Simulation summary

An O atom (of a hydroxyl; neighbours Ga at 1.87 Å (which has 4 O), Ga at 1.94 Å (5 O); H at 0.990 Å; 0.99 Å from the defect) at interstitial H (charge +1; as a hydroxyl; nearest metals Zn at 2.3 Å, Ga at 2.4 Å, Zn at 2.5 Å, Ga at 2.6 Å and Zn at 3.1 Å) in a-In–Ga–Zn–O with cation ratio In:Ga:Zn = 1:1:4 (1 eV line broadening, absolute energy scale set by the measured peak of ZnO) was studied in r2SCAN with a full core hole (remark: such values missed their lab check; a learned potential made the glass; includes a lasting rearrangement of the glass), where its onset of the O K-edge absorption (where the cross-section reaches 0.25 Mb) equals 534.12 eV, its centroid of the O K-edge absorption (over 528 to 548 eV) equals 539.88 eV and its peak energy of the O K-edge absorption (the only peak) equals 539.3 eV.
The ligand transfer F* + Zn(CH3)2 → CH3* + ZnF(CH3), which hands CH3 to a top Hf atom (originally bonded to 5 F and 3 O) on fluorinated m-HfO2(-111) with 18.3 F/nm² (simulation cell with a 1.31 nm² cross-section parallel to the surface) was studied in ωB97M-V//r2SCAN+rVV10 (remark: not checked against measurements; the starting site has a lower form; the surface is metastable, as it has a lower form), where its energy of the most strongly bound state found (relative to the separated reactants) equals -0.76 eV and its reaction energy (from the most strongly bound state found to the separated products) equals 1.94 eV.
Within HSE06 on r2SCAN geometries, a Ga atom (bonded to 4 O; 2.33 Å from the defect) at interstitial H (charge -1; as a hydroxyl; nearest metals Ga at 2.3 Å, Ga at 2.4 Å, Ga at 2.6 Å, Ga at 3.0 Å and In at 3.3 Å) in amorphous In-Ga oxide (In:Ga = 1:2) (remark: such values missed their lab check; a learned potential made the glass; metals trap two of the electrons, and in HSE06 such forms are almost never as stable as charge +1) is found to have a quadrupole coupling C_Q of ⁷¹Ga of -19.7 MHz.
The reaction O-H* + Al(NMe2)3 → O-Al(NMe2)2* + HNMe2 (first ligand exchange) on α-cristobalite SiO2(101) with 4.9 single silanols per nm² (1.63 nm² cell) was studied in HSE06-D3(BJ)//r2SCAN+rVV10 with a ωB97M-V cluster correction (remark: r2SCAN+rVV10 missed its lab check on barriers; no saddle was found; the barrier from the intact adsorbed state is unknown; the path ends above the lowest product, and the step's own rise may be far lower), where its overall barrier (largest rise from any state to a later one, desorption included) equals 1.81 eV.
Within optB86b-vdW on r2SCAN geometries, indium diffusing by the vacancy mechanism in W2C [P-31m, trigonal] (on the W sublattice, in a pair with one W vacancy) (remark: not checked against measurements; activation energies built on it missed their lab check) is found to have a migration barrier (within the (001) plane) of 3.63 eV, a upper bound on the migration barrier (in all three dimensions) of 3.86 eV and a top of the highest hop in which the guest moves (above the lowest guest-vacancy pair) of 3.63 eV.
Within PW6B95-D3(BJ)//ωB97X-D3(BJ), the gas-phase reaction Si(CH3)4 + SiH3N(CH3)2 → Si(CH3)3(N(CH3)2) + SiH3CH3 (remark: not checked against measurements) is found to have an activation enthalpy at 298 K (from separated reactants, singlet path) of 202.9 kJ/mol.
N_O-Ca_Ga in monoclinic Ga2O3 (charge +3, spin 1/2, on the O site with 3 Ga at a mean 1.91 Å and the Ga site with 6 O at a mean 2.00 Å, about C1 symmetry, nucleus: Ca with 5 O at 2.13 to 2.33 Å, part of the defect, 3.39 Å from the atom with the most spin) was studied in HSE06 (remark: the isotropic part lacks core polarization), where its principal ⁴³Ca hyperfine value (smallest in size) equals -0.02 MHz, its principal ⁴³Ca hyperfine value (middle in size) equals -0.03 MHz and its principal ⁴³Ca hyperfine value (largest in size) equals -0.69 MHz.
Within HSE06, Sb_Y in C-type Y2O3 (charge +1, spin 1/2, on the Y site with 6 O at a mean 2.28 Å, about C3 symmetry, nucleus: Y with 6 O at 2.24 to 2.33 Å, 4.01 Å from the atom with the most spin, mean of 3 alike) (remark: this charge is never the stable one; the isotropic part lacks core polarization) is found to have a principal ⁸⁹Y hyperfine value (smallest in size) of -1.91 MHz, a principal ⁸⁹Y hyperfine value (middle in size) of -1.96 MHz and a principal ⁸⁹Y hyperfine value (largest in size) of -2.86 MHz.
gaseous Ti(NEtMe)3 (name: tris(ethylmethylamido)titanium) was studied in G0W0@ωB97X-D3(BJ)//ωB97X-D3(BJ) (remark: not checked against measurements), where its binding energy of occupied level 7 (counted from the highest, with levels of like energy grouped) equals 12.4 eV, its binding energy of occupied level 8 (counted from the highest, with levels of like energy grouped) equals 12.4 eV, its binding energy of occupied level 9 (counted from the highest, with levels of like energy grouped) equals 12.8 eV, its binding energy of occupied level 10 (counted from the highest, with levels of like energy grouped) equals 13.2 eV, its binding energy of occupied level 11 (counted from the highest, with levels of like energy grouped) equals 13.6 eV and its binding energy of occupied level 12 (counted from the highest, with levels of like energy grouped) equals 13.7 eV.
A surface Al atom (bonded to 3 O, and to P of the adsorbate; 0.2 Å above the adsorbate-free surface's top heavy atom) beside intact adsorbed PCl3 on clean α-Al2O3(0001) surface (coverage 0.73 × 10¹⁴ cm⁻²) was studied in r2SCAN ΔSCF on r2SCAN+rVV10 geometries (remark: its lab check passed, but had no case like this; at best metastable, as a reacted form is lower), where its core-level Al 2p3/2 binding-energy shift (relative to the substrate's own line) equals -0.27 eV, its initial-state part of the Al 2p3/2 shift (relative to the substrate's own line) equals -0.42 eV and its final-state (screening) part of the Al 2p3/2 shift (relative to the substrate's own line) equals 0.15 eV.
An O atom (bonded to 3 Zn; 3.97 Å from the defect) at an O vacancy holding two H (charge +2; as one H on metal and a hydroxyl; the missing O was bonded to 2 Ga and 1 Zn; nearest metals Ga at 1.7 Å, Zn at 2.0 Å, Ga at 2.9 Å, Zn at 3.0 Å and Ga at 3.3 Å) in Ga-Zn-O in the amorphous phase (Ga:Zn at. ratio 1:5) was studied in r²SCAN (remark: such values missed their lab check; a learned potential made the glass), where its quadrupole coupling C_Q of ¹⁷O equals 4.85 MHz and its field-gradient asymmetry η equals 0.23.
Within HSE06-D3(BJ)//r2SCAN+rVV10, the etch step (*Si)3Si(OCH3) + HF(g) → (*Si)2SiF(OCH3) + *SiH (HF breaking the Si-Si back bond) on H-terminated Si(111) (one H per surface Si atom) (computational cell spanning 1.15 nm² in the surface plane) (remark: its k-points omit Γ, so the gap may be too wide) is found to have a theoretical gap of the thin slab with its surface states (before the step) of 1.84 eV, a highest occupied level of the slab (before the step, relative to vacuum) of -5.12 eV, a lowest unoccupied level of the slab (before the step, relative to vacuum) of -3.28 eV, a theoretical gap of the thin slab with its surface states (at the transition state) of 1.86 eV and a theoretical gap of the thin slab with its surface states (with the products adsorbed) of 1.91 eV.
Within HSE06 on r2SCAN+rVV10 geometries, wurtzite AlN with C and O substituting for 2.08% and 2.08% of the anions, respectively (unstressed, Al48CN46O simulation cell, collective (uniform) polarization switching through a layered hexagonal intermediate structure) is found to have a theoretical band gap (at the transition state) of 4.6 eV.
the (50-53) twin boundary in WC-type TaN was studied in LAK + Landauer transport (remark: the same calculation in r2SCAN missed its lab check on pure metals' clean boundaries; a lower structure may exist; sensitive to the cell, as the crystal has few channels), where its specific resistance equals 116 fΩ m², its mean electron reflection probability equals 75.8 % and its Landauer conductance per area equals 0.006550 ×10¹⁵ S/m².
H3PO4-mediated hydrolytic cleavage of the Si–Si bond of the silicon model cluster SiH2F-SiH3 in water (associative attack at 1 molar etchant, with 3 more water molecules included explicitly) was studied in ωB97M-V/C-PCM//B3LYP-D4 (remark: this method missed its lab check; the vibrations don't confirm a saddle), where its Gibbs energy of the second transition state relative to the separated reactants (Si-Si breaks, 25 °C) equals 111.9 kJ/mol.
Within r2SCAN+rVV10, a surface N atom (bonded to 3 Ga, and to Si of the adsorbate; 0.1 Å above the adsorbate-free surface's top heavy atom) beside reacted SiH2I2 (split into H2ISi (on Ga and N) and I (on Ga)) on bare GaN(10-10) (coverage 1.01 per nm²) (remark: other products may be lower) is found to have a shortest bond length N-Ga of 2.00 Å, a longest bond length N-Ga of 2.02 Å and a bond length N-Si (to the adsorbate) of 1.74 Å.